First-principles data

crystal & system & theory & remark & result \\
\hline
clean β-Si$_{3}$N$_{4}$(0001) surface & F atom (in C2F3; bonded to C; F-C 1.37 Å; one of 2 alike) of reacted hexafluorobutadiene (split into C2F3 (on N and Si), C2F2 (on N and Si) and F (on Si)), θ = 0.67 nm⁻² & HSE06 ΔSCF on r²SCAN+rVV10 geometries & its lab check passed, but had no case like this; the surface is metastable, as it has a lower form; other products may be lower; less sure, as electrons probably drifted into a level that the hole pulls down & core-level F 1s binding energy (from the vacuum level of the adsorbate-free surface, calibrated to one measured line) 692.17 eV \\
α-cristobalite SiO2(101) with 2.4 OSiMe3 and 2.4 OH per nm² & F atom (bonded to Ta; accepting an H bond from O; one of 4 alike) of intact adsorbed TaF5, coverage 0.61 per nm² & HSE06 ΔSCF on r²SCAN+rVV10 geometries & its lab check passed, but had no case like this; one of several forms of this termination & core-level F 1s binding energy (from the vacuum level of the adsorbate-free surface, calibrated to one measured line) 690.61 eV \\
fluorinated wurtzite ZnO(10-10), with 11.9 F per nm² & surface F atom (bonded to Zn, and to Al of the adsorbate; 0.1 Å above the adsorbate-free surface's top heavy atom) beside reacted AlCl3 (split into AlCl2 (on F and O) and Cl (on Zn)), coverage 0.75 per nm² & r²SCAN ΔSCF on r²SCAN+rVV10 geometries & its lab check passed, but had no case like this; the surface is metastable, as it has a lower form; other products may be lower & core-level F 1s binding energy (from the vacuum level of the adsorbate-free surface, calibrated to one measured line) 692.42 eV \\
a-HfO$_{2}$/a-In$_{2}$O$_{3}$ stack & added F atom (bonded to 3 In at 2.30 to 2.35 Å; 3.3 Å into the amorphous In2O3 from the interface) at an O vacancy with added 2 F (charge 0; 5.5 Å into the amorphous In2O3 from the interface) in a stack & PBEsol ΔSCF on HSE06 geometries & atoms' shifts narrowly missed their lab check; one small model of the interface; includes a wider rearrangement of the stack & core-level F 1s binding energy (from the valence band maximum of amorphous In2O3, calibrated to one measured line) 682.24 eV \\
hydroxylated (001) surface of monoclinic HfO$_{2}$ with 7.6 bridging OH groups per nm² & F atom (bonded to Xe, and to Hf of the surface) of intact adsorbed XeF2, θ = 0.95 nm⁻² & PBEsol ΔSCF on r²SCAN+rVV10 geometries & its lab check passed, but had no case like this; at best metastable, as a reacted form is lower; less sure, as electrons probably drifted into a level that the hole pulls down & core-level F 1s binding energy (from the vacuum level of the adsorbate-free surface, calibrated to one measured line) 690.58 eV \\
bare, unpassivated (10$\bar{1}$0) AlN & F atom (bonded to 2 Al of the surface) of reacted F2 (split into 2 × F (on Al)), θ = 1.08 nm⁻² & PBEsol ΔSCF on r²SCAN+rVV10 geometries & its lab check passed, but had no case like this; other products may be lower & core-level F 1s binding energy (from the vacuum level of the adsorbate-free surface, calibrated to one measured line) 691.62 eV \\
p(2×2)-O/Ir(111) (0.25 ML, fcc hollow) & F atom (bonded to Ta; F-Ta 1.85 Å; one of 2 alike) of intact adsorbed TaF5, θ = 0.98 nm⁻² & PBEsol ΔSCF on r²SCAN+rVV10 geometries & its lab check passed, but had no case like this; a bond of the surface opens & core-level F 1s binding energy (from the Fermi level, calibrated to one measured line) 684.31 eV \\
zb-ZnS(110) with one H$_{2}$S per outermost Zn, 1/3 dissociated into SH + H & F atom (in F5W; bonded to W; F-W 1.86 Å; one of 4 alike) of the adsorbed product of the step S-H* + WF6 → S-WF5* + HF, θ = 0.82 nm⁻² & PBEsol ΔSCF on r²SCAN+rVV10 geometries & its lab check passed, but had no case like this; the surface is metastable, as it has a lower form; the product may have lower forms; less sure, as electrons probably drifted into a level that the hole pulls down & core-level F 1s binding energy (from the vacuum level of the adsorbate-free surface, calibrated to one measured line) 689.95 eV \\
a-InGaZnO$_{4}$ (6.9 OH/nm²) & F atom (in F4Mo; bonded to Mo, and to Ga of the surface) of the adsorbed product of the step O-H* + O-MoF5* → (O)2MoF4* + HF (earlier: MoF6 binds at O-H and loses F as HF), θ = 0.86 nm⁻² & PBEsol ΔSCF on r²SCAN+rVV10 geometries & its lab check passed, but had no case like this; one small patch, and a learned potential made the glass; the surface is metastable, as it has a lower form; the product may have lower forms & core-level F 1s binding energy (from the vacuum level of the adsorbate-free surface, calibrated to one measured line) 690.24 eV \\
Ge(100)-(2×1), with one SH and one H on each dimer, and every SH on the same side of the row & F atom (in F5W; bonded to W; F-W 1.88 Å; one of 4 alike) of the adsorbed product of the step S-H* + WF6 → S-WF5* + HF, coverage 0.78 per nm² & PBEsol ΔSCF on r²SCAN+rVV10 geometries & its lab check passed, but had no case like this; the product may have lower forms; less sure, as electrons probably drifted into a level that the hole pulls down & core-level F 1s binding energy (from the vacuum level of the adsorbate-free surface, calibrated to one measured line) 690.01 eV \\
a-Al$_{2}$O$_{3}$/a-In$_{3}$GaZn$_{2}$O$_{8}$ stack & added F atom (bonded to 3 In at 2.20 to 2.27 Å; 6.8 Å into the amorphous In3GaZn2O8 from the other interface) at an O vacancy with added 2 F (charge 0; 6.6 Å into the amorphous In3GaZn2O8 from the interface) in a stack & r²SCAN ΔSCF on HSE06 geometries & atoms' shifts narrowly missed their lab check; one small model of the interface; includes a wider rearrangement of the stack & core-level F 1s binding energy (from the valence band maximum of amorphous In3GaZn2O8, calibrated to one measured line) 683.23 eV \\